VMo4Si10 [I4/mmm], at 5 GPa; DFT-PBEsol; density of states within about 0.4 eV of the Fermi level 0.199 states/eV per atom
Fe<sub>2</sub>SbO<sub>5</sub> [I4<sub>1</sub>/amd, tetragonal]; DFT-PBEsol; volume 13 Å³ per atom
NbZrC<sub>2</sub> [R-3m, rhombohedral], -0.75% strain applied along the [0001] axis; DFT-PBE; lattice constant a 3.241 Å; lattice constant c 15.80 Å; density 7.215 g/cm³; mean distance to the nearest neighbour 2.271 Å; shortest distance from C to its first shell of neighbours 2.254 Å; longest distance from C to its first shell of neighbours 2.323 Å
Cu<sub>5</sub>Cd<sub>3</sub> [Pmm2, orthorhombic]; PET-MAD-S 1.6 (machine-learned potential) (remark: without LO-TO splitting); highest zone-center phonon frequency 215 cm⁻¹
NbW<sub>3</sub> [P2/m, monoclinic]; PET-OMAD-S (machine-learned potential) (remark: without LO-TO splitting); highest zone-center phonon frequency 234 cm⁻¹
Sn<sub>3</sub>Pb<sub>4</sub>Se<sub>7</sub> [R-3m, rhombohedral], ordered R-3m structure with 14% unlike-atom pairs; DFT (LDA); energy relative to the R-3m order with 43% unlike pairs -1.176 meV/atom
CrAu4 [I4/m], spins alternating (101) planes; DFT-PBE; net magnetic moment 0.0 μB per atom
Ga<sub>3</sub>InAs<sub>4</sub> [P-43m, cubic], at the lattice parameters of Al<sub>3</sub>InAs<sub>4</sub>; DFT-HSE06; calculated smallest direct gap 0.761 eV [experiment: In0.25Ga0.75As (alloy, F-43m): band gap 1.18 eV (film, strained on GaAs, optical measurement)]
GaIn<sub>4</sub>BP<sub>6</sub> [Cm, monoclinic]; DFT (LDA); formation energy -0.1 eV per atom
TiSiTaC<sub>3</sub> [C222<sub>1</sub>, orthorhombic]; DFT-PBE; formation energy 0.0 eV per atom
Ba3S2Se [P-6m2]; DFT-PBEsol; mean electron effective mass 0.60 electron masses
Mg2AuAg [Fm-3m], +1.5% biaxial strain in the (111) plane; DFT-PBE; volume 19 Å³ per atom
TiZrS<sub>4</sub> [P4/nbm, tetragonal], starting from the P4/nbm structure; PBE0; calculated band gap 1.9 eV
Heusler Pd<sub>2</sub>LiSi; rSCAN; volume 13 Å³ per atom
InSn [R-3m]; revTPSS; formation energy -0.1 eV per atom
Sn<sub>2</sub>Si<sub>3</sub>Ge<sub>5</sub> [R3m, rhombohedral], (11-20) in-plane biaxial strain of -0.75%; DFT-PBE; lattice constant a 4.110 Å; lattice constant c 50.40 Å; density 4.601 g/cm³; mean distance to the nearest neighbour 2.473 Å; shortest distance from Si to its first shell of neighbours 2.401 Å; longest distance from Si to its first shell of neighbours 2.496 Å